Computed values

Calculations on monoclinic RbNaIn$_2$Br$_4$ in P2/m with DD-PBE0 yield a theoretical band-gap energy of 3.80 eV.
With WC, we obtain for TiAuCuZn in F-43m a theoretical band-gap energy of 0.00 eV.
Calculations on triclinic PdNiCuIn in P-1 with DFT-HSE06 yield a theoretical band-gap energy of 0.00 eV.
Calculations on orthorhombic In$_4$GaP$_3$As$_2$ in Imm2 (at the lattice parameters of In$_4$GaP$_3$Sb$_2$) with WC yield a theoretical band-gap energy of 0.00 eV.